Computed values

Within CCSD(T)//PBE0-D3(BJ), the gas-phase reaction TaH3Cp2 → TaH3Cp + Cp (remark: not checked against measurements) is found to have a 298 K enthalpy of reaction of 478.0 kJ mol⁻¹.